Computed values

When ordered In0.2Al0.8Sb (#44) is calculated with revM06, the calculated minimum vertical band gap is 2.892 eV.
When carbon dioxide (CO2) (#60) (at 1.5 GPa) is calculated with r2SCAN+D3(BJ)-ATM, the electron effective mass m* is 0.72 m0.
When GeSiO3 (P2/c) is calculated with SevenNet-0 (machine-learned potential), the V/N is 14.8 Å3/atom.
When KNCO (#160) is calculated with HSE06, the V/N is 20.4 Å3/atom.